First-principles data

crystal; space group; system; method; remark; surface energy [J/m²]
Ag2CuAl4(010) surface; Imm2; 9.6 Å thick film; PET-OMAD-S (machine-learned potential); doubtful: the cell's symmetry or starting geometry may have kept it from a lower structure; 1.11
CaIn2SnBi2; Pmc21; (010) surface, 10.7 Å film; HSE06; doubtful: it includes the strain energy of another functional's geometry; 0.46
ScZn2(10-10) surface; P63/mmc; 4.5 Å thick film; PET-OMAD-S (machine-learned potential); -; 1.38
GaAlNSb; Cc; (010) surface, 11.2 Å film; r2SCAN; -; 0.60
Rb2CdF2Cl2(100) surface; I4/mmm; 9.1 Å thick film; r2SCAN; -; 0.30
TiRu5Si4(110) surface; P4/mmm; 8.3 Å thick film; SOGGA; doubtful: it includes the strain energy of another functional's geometry; 2.26
SnO2 (stannic oxide); Fd-3m; (001) surface, 8.9 Å thick film; r²SCAN+rVV10; doubtful: it includes the strain energy of another functional's geometry; 1.17
TiRuO3(001) surface; P21/m; 13.4 Å thick film; HSE06; -; 0.71
Y4CuIn(010) surface; P21/m; 3.5 Å thick film; r2SCAN; -; 1.16
TiNb2Mo; Fm-3m; (110) surface, 11.3 Å film; HISS; doubtful: it includes the strain energy of another functional's geometry; 2.42
Ti4MnRh3(110) surface; P4/mmm; 8.4 Å thick film; r²SCAN+rVV10; -; 2.50
Ta3Si(110) surface; I-4; 14.4 Å thick film; optB88-vdW; doubtful: it includes the strain energy of another functional's geometry; 2.51
MgInBi(001) surface; Pnma; 12.8 Å thick film; WC; doubtful: it includes the strain energy of another functional's geometry; 0.68
In2GeSTe2(110) surface; I4mm; 11.8 Å thick film; MACE-MPA-0 (machine-learned potential); -; 0.04
YbCuSb(11-20) surface; P63mc; 6.7 Å thick film; SevenNet-l3i5 (machine-learned potential); -; 0.77
NbCu2(11-20) surface; P6/mmm; 8.5 Å thick film; PET-OMAD-S (machine-learned potential); -; 2.05
Zr2Ag3(100) surface; P4/nmm; 3.5 Å thick film; PBEsol; -; 1.77
Hf3Co2NiSi3(11-20) surface; P3m1; 5.9 Å thick film; PBEsol; -; 2.00
CaRuIrSi2; I-4m2; (100) surface, 6.2 Å film; r2SCAN; -; 2.08
Ti3Ni(001) surface; Cmcm; 4.1 Å thick film; PBEsol; -; 1.97
CrIr3(111) surface; Pm-3m; 6.5 Å thick film; BLYP; doubtful: it includes the strain energy of another functional's geometry; 1.97
MgPt2Al(100) surface; I4/mmm; 6.1 Å thick film; r2SCAN; -; 1.58
BaNi3(11-20) surface; R-3m; 6.1 Å thick film; LDA; doubtful: it includes the strain energy of another functional's geometry; 1.84
Nb4MoGe3; I4/mcm; (101) surface, 9.0 Å film; r2SCAN; -; 1.96